Simulation summary

With r²SCAN, we obtain for K2PbSi4O10 (space group P-1) a theoretical smallest valence-to-conduction band separation at the same k-point of 4.42 eV and a theoretical band-gap energy (incl. SOC) of 4.11 eV.
Calculations on F6 Rb1 Sn1 Tl1 (space group P-31c) with r²SCAN yield a theoretical smallest valence-to-conduction band separation at the same k-point of 4.55 eV and a theoretical band-gap energy (incl. SOC) of 4.29 eV.